| Crystal | Symmetry | System | Method | Median photon energy hν for optical transitions [eV] |
|---|---|---|---|---|
| As2 O8 Pb1 Ti1 | P-3 | on the lattice of BaTiAs2O8 | DFT-r2SCAN | 6.721 |